We ran r2SCAN (VASP, relaxed) on silicon contacted by amorphous Pt0.50Si0.50 (sample 2) with B in place of Si at site 4 of plane 2 (4 neighboring Si atoms) and found that its segregation energy ΔE_seg vs. bulk is -0.15 eV, its electron injection barrier shift is 0.226 eV and its dopant-induced volume change is -11.7 Å^3.